Simulation summary

With r²SCAN ΔSCF on r²SCAN+rVV10 geometries, we obtain for a C atom (in a molecule with no bond to the surface; bonded to 2 H and 2 C; one of 2 alike) of intact adsorbed 3-hexyne on hydroxylated α-Al₂O₃(0001) surface with 15.3 bridging OH groups per nm² (areal coverage of 0.73 per square nanometer) a C 1s binding energy (referenced to the vacuum level of the adsorbate-free surface, calibrated to one measured line) of 290.25 eV.
Calculations on a C atom (in a molecule with no bond to the surface; bonded to H, N and 2 C; one of 2 alike) of intact adsorbed SiH3(NiPr2) on adsorbate-free Ir(111) (areal coverage of 0.98 per square nanometer) with PBEsol ΔSCF on r²SCAN+rVV10 geometries (remark: its lab check passed, but had no case like this; at best metastable, as a reacted form is lower) yield a C 1s binding energy (referenced to the Fermi level, calibrated to one measured line) of 284.63 eV.
Calculations on a C atom (bonded to 2 H and 2 C; one of 2 alike) of intact adsorbed Ru(EtCp)2 on bare monoclinic HfO2(001) (coverage 0.95 per nm²) with r²SCAN ΔSCF on r²SCAN+rVV10 geometries (remark: its lab check passed, but had no case like this; the surface is metastable, as it has a lower form; partly dissociated, with a bond stretched by over 18%; a bond of the surface opens) yield a C 1s binding energy (referenced to the vacuum level of the adsorbate-free surface, calibrated to one measured line) of 290.37 eV.
Calculations on a C atom (in C12H29O4Zr; bonded to 3 H and C; one of 8 alike) of reacted Zr(OiPr)4 (turned into C12H29O4Zr (with H from the slab, on O)) on α-cristobalite SiO₂(101) slab with single (Q3) silanols at a coverage of 4.9 nm⁻² (areal coverage of 0.61 per square nanometer) with PBEsol ΔSCF on r²SCAN+rVV10 geometries (remark: its lab check passed, but had no case like this; other products may be lower) yield a C 1s binding energy (referenced to the vacuum level of the adsorbate-free surface, calibrated to one measured line) of 289.80 eV.